Relaxed structures from a DFT study of BCl3 adsorbed on β-Si3N4(0001) with 6.0 Si-H and 6.0 NH per nm²

They can include metastable forms and reference structures, such as a clean host or a free molecule. Learned potentials proposed many of the starting structures, and made any amorphous part.

A slab (BCl3H36N60Si45), relaxed in r2SCAN+rVV10 with the first 60 atoms held:
145
Lattice="13.1581 0 0 -6.5791 11.3953 0 0 0 29" pbc="T T F"
H 10.907 0.976 5
H 6.859 1.361 5
H 1.971 1.461 5
H 4.328 4.775 5
H 0.28 5.159 5
H 8.55 5.26 5
H -2.251 8.573 5
H 6.859 8.957 5
H 1.971 9.058 5
H 4.546 1.866 5.36
H -0.657 2.727 5.36
H 9.268 3.005 5.359
H -2.033 5.664 5.36
H 5.922 6.525 5.36
H 2.689 6.803 5.359
H 4.546 9.463 5.36
H -0.657 10.323 5.36
H -3.89 10.602 5.359
N 8.772 0 6.197
Si 10.487 0.212 6.197
Si 7.731 1.379 6.197
Si 1.52 2.207 6.197
N -0.203 2.392 6.197
N 4.609 2.426 6.197
N 8.752 2.779 6.197
N 2.193 3.798 6.197
Si 3.908 4.011 6.197
Si 1.152 5.177 6.197
Si 8.099 6.006 6.197
N -1.97 6.225 6.197
N 6.376 6.191 6.197
N 2.173 6.577 6.197
N -4.386 7.597 6.197
Si -2.672 7.809 6.197
Si 7.731 8.975 6.197
Si 1.52 9.804 6.197
N -0.203 9.989 6.197
N 4.609 10.023 6.197
N -4.406 10.375 6.197
N 4.386 0 7.649
N 10.985 1.02 7.649
N 1.97 1.372 7.649
N 6.782 1.406 7.649
Si 5.059 1.591 7.649
Si -1.152 2.42 7.649
Si 9.251 3.586 7.649
N -2.193 3.799 7.649
N 4.406 4.818 7.649
N 0.203 5.205 7.649
N 8.549 5.171 7.649
Si -1.52 5.389 7.649
Si 5.427 6.218 7.649
Si 2.672 7.384 7.649
N 4.386 7.597 7.649
N -2.173 8.617 7.649
N 1.97 8.969 7.649
N 6.782 9.003 7.649
Si 5.059 9.188 7.649
Si -1.152 10.017 7.649
Si -3.908 11.183 7.649
N 8.772 0.001 9.111
Si 10.488 0.201 9.094
Si 7.739 1.386 9.095
Si 1.509 2.213 9.089
N -0.219 2.394 9.103
N 4.616 2.413 9.105
N 8.761 2.792 9.104
N 2.193 3.799 9.111
Si 3.91 4 9.095
Si 1.16 5.185 9.094
Si 8.088 6.01 9.094
N -1.963 6.211 9.104
N 6.36 6.191 9.104
N 2.182 6.59 9.104
N -4.386 7.597 9.111
Si -2.67 7.798 9.094
Si 7.74 8.983 9.094
Si 1.509 9.809 9.094
N -0.218 9.99 9.104
N 4.616 10.01 9.104
N -4.398 10.388 9.102
N 10.963 1.021 10.533
N 1.983 1.389 10.524
N 6.792 1.386 10.534
N 4.383 4.821 10.535
N 0.214 5.186 10.534
N 8.562 5.189 10.534
N -2.194 8.618 10.534
N 1.982 8.988 10.534
N 6.793 8.988 10.534
Si 5.076 1.59 10.57
Si -1.162 2.404 10.567
Si 9.242 3.602 10.569
Si -1.502 5.389 10.569
Si 5.418 6.204 10.569
Si 2.665 7.401 10.568
Si 5.078 9.189 10.569
Si -1.16 10.002 10.568
Si -3.915 11.196 10.568
N -2.192 3.798 10.684
N 4.387 7.598 10.683
N -2.193 11.394 10.682
Si 10.476 0.255 12.008
Si 7.701 1.348 12.008
Si 1.563 2.205 11.985
N -0.142 2.361 11.952
N 4.603 2.49 11.954
N 8.698 2.742 11.952
Si 3.9 4.051 12.01
Si 1.122 5.151 12.008
Si 8.141 5.997 12.008
N 6.435 6.162 11.952
N -1.974 6.29 11.953
N 2.12 6.543 11.953
Si -2.682 7.851 12.008
Si 7.702 8.948 12.009
Si 1.561 9.795 12.008
N -0.144 9.962 11.953
N 4.606 10.09 11.954
N -4.459 10.342 11.955
N 8.773 0.001 12.158
N 2.194 3.801 12.156
N -4.385 7.599 12.159
H 4.595 1.948 12.809
H -0.589 2.698 12.794
H 9.201 2.979 12.797
H -2.027 5.734 12.797
H 5.981 6.491 12.795
H 2.625 6.779 12.797
H 4.56 9.536 12.798
H -0.602 10.289 12.794
H -3.904 10.532 12.781
H 2.02 1.387 13.132
H 10.948 1.042 13.17
H 6.783 1.361 13.169
H 4.367 4.836 13.175
H 0.208 5.161 13.172
H 8.588 5.196 13.169
H -2.212 8.639 13.169
H 2.008 8.994 13.17
H 6.778 8.954 13.166
Cl 4.081 0.196 14.839
B 2.573 0.974 15.308
Cl 1.142 0.007 15.509
Cl 2.584 2.663 15.724
